As measured, CaF2 (Fm-3m) has a density of 3.18 g/cm³ (CaF2 type) and a cohesive energy of 5.35 eV per atom. r²SCAN predicts that calcium fluoride (Fm$\bar{3}$m) has a density of 3.22 g/cm³, an energy above competing phases of -1359 meV/atom and a cohesive energy of 5.53 eV/atom.

LAK predicts that MgBe2P2 (P-3m1) has a density of 2.43 g/cm³ and an energy above competing phases of -53 meV/atom.

r²SCAN predicts that MnFe$_{3}$As$_{2}$ (P4mm) has a density of 7.23 g/cm³, an energy above competing phases of 36 meV/atom, a cohesive energy of 3.98 eV/atom and a states at Fermi level of 0.48 per eV per atom.

vdW-DF3-opt2 predicts that NaBaSb (P-62m) has a density of 4.52 g/cm³ and an energy above competing phases of -86 meV/atom.

GGA-PBE predicts that SrBe$_{2}$P$_{2}$ (I4/mmm) has a density of 3.31 g/cm³, an energy above competing phases of -156 meV/atom and a cohesive energy of 3.93 eV/atom.

When BaFe2O4 (hexagonal, P63/mmc) is measured, the density is 4.78 g/cm³ (298 K, X-ray). r2SCAN+U gives barium monoferrite (P$\bar{3}$1m) a density of 4.68 g/cm³.

r2SCAN+rVV10 gives CuRhP$_{2}$S$_{6}$ (P$\bar{3}$1c) a density of 3.70 g/cm³ and a cohesive energy of 3.93 eV/atom.

r2SCAN+U gives LiCoFe$_{4}$O$_{8}$ (Cm) a density of 4.72 g/cm³.

GGA-PBE gives hexagonal delafossite copper scandium oxide a density of 4.48 g/cm³, an energy above competing phases of -3 meV/atom and a cohesive energy of 5.84 eV/atom.

r²SCAN gives K$_{4}$(CO$_{3}$)(O$_{2}$) (P2$_{1}$) a density of 2.43 g/cm³, an energy above competing phases of 23 meV/atom and a cohesive energy of 4.12 eV/atom.

r2SCAN+D4 gives TaN$_{2}$H (Pnma) a density of 10.23 g/cm³ and an energy above competing phases of 91 meV/atom.

r²SCAN gives HfGeO4 (I41/a) a density of 8.45 g/cm³, an energy above competing phases of -14 meV/atom and a cohesive energy of 6.42 eV/atom.

r2SCAN+rVV10 gives PtBi4 (P4/nbm) a density of 12.25 g/cm³, an energy above competing phases of 90 meV/atom, a cohesive energy of 3.34 eV/atom and a states at Fermi level of 0.39 per eV per atom.

r2SCAN+rVV10 gives BaUO$_{3}$Br (I4mm) a density of 6.56 g/cm³, an energy above competing phases of 188 meV/atom and a cohesive energy of 6.17 eV/atom.

r²SCAN predicts that Na2AcCmPo4 (I-4m2) has a density of 7.51 g/cm³, an energy above competing phases of 34 meV/atom and a cohesive energy of 3.56 eV/atom.

As measured, CrN (fcc, Fm-3m) has a density of 6.12 g/cm³. As measured, CrN (rock-salt, Fm-3m) has a cohesive energy of 5.15 eV per atom. r²SCAN gives chromium nitride (P$\bar{6}$m2) a density of 6.46 g/cm³, a cohesive energy of 4.67 eV/atom and a states at Fermi level of 0.366 per eV per atom.